Simulation summary

When Rb2ReH9 (P-62m) is calculated with r2SCAN, the bulk over shear modulus is 2.34, the longitudinal sound speed is 2.71 km/s, the transverse sound speed is 1.41 km/s, the mean sound speed is 1.58 km/s, the Debye temperature is 197 K and the minimum lattice thermal conductivity is 0.54 W/(m K). When HfTiRh (P4/nmm) is calculated with r2SCAN, the plasma frequency is 3.62 eV, the rms Fermi velocity is 4.02 ×10⁵ m/s, the resistivity times mean free path is 16.0 ×10⁻¹⁶ Ω m², the lowest plasma frequency is 3.07 eV, the highest plasma frequency is 3.87 eV and the resistivity times mean free path along best axis is 14.2 ×10⁻¹⁶ Ω m². When Ho4IrIn (F-43m) is calculated with r2SCAN, the mean Bader basin volume (Ho) is 21.6 Å³, the mean Bader basin volume (Ir) is 33.9 Å³ and the mean Bader basin volume (In) is 34.3 Å³. When Ba3InSe4Br (I4/mcm) is calculated with r2SCAN+rVV10, the electron mass (in the ab plane) is 0.49 m_e and the electron mass (along c) is 0.44 m_e. We ran r2SCAN+rVV10 on C7H8MnN4O3 (P-1) and found that its shear modulus is 14.5 GPa, its Young's modulus is 37.4 GPa, its Poisson ratio is 0.29, its density is 1.95 g/cm³, its hydrostatic bulk modulus is 26.1 GPa and its universal anisotropy index is 1.9. When Tl4U3PuSe8 (R-3m) is calculated with r2SCAN+rVV10, the formation energy is -1.25 eV/atom. We ran r2SCAN on Pb2TeO5 (C2/c) and found that its field gradient Vzz (Pb) is 13.5 ×10²¹ V/m², its field gradient's asymmetry (Pb) is 0.13, its field gradient Vzz (Te) is 20.1 ×10²¹ V/m² and its field gradient's asymmetry (Te) is 0.14. When Sc5FeCu4 (P4/mmm) is calculated with r2SCAN, the electrons per atom (filled shells, Sc 3d) is 2.0, the band centre from the Fermi level (filled shells, Sc 3d) is -1.80 eV, the electrons per atom (filled shells, Fe 3d) is 6.8, the band centre from the Fermi level (filled shells, Fe 3d) is -2.08 eV, the electrons per atom (filled shells, Cu 3d) is 9.7 and the band centre from the Fermi level (filled shells, Cu 3d) is -3.35 eV. We ran r2SCAN on Ni14GaSn (P4/mmm) and found that its mean Bader basin volume (Ni) is 11.0 Å³, its mean Bader basin volume (Ga) is 11.4 Å³ and its mean Bader basin volume (Sn) is 14.2 Å³. We ran r2SCAN shifted to the HSE06 gap on KBOF2 (P21/c) and found that its refractive index at long wavelengths is 1.42, its electronic permittivity is 2.02, its refractive index at 589 nm is 1.43, its birefringence at long wavelengths is 0.006, its birefringence at 589 nm is 0.006 and its Abbe number is 120. When LiNd4AgO8 (Cmmm) is calculated with r2SCAN shifted to the HSE06 gap, the refractive index at long wavelengths is 2.14, the electronic permittivity is 4.58, the refractive index at 589 nm is 2.23, the birefringence at long wavelengths is 0.260, the birefringence at 589 nm is 0.340 and the onset of direct absorption at 1 per μm is 2.89 eV. We ran r2SCAN on K2BaRuO4 (I-4m2) and found that its other spins edge below the valence band top is 0.67 eV and its other spins edge above the conduction band bottom is 0.70 eV.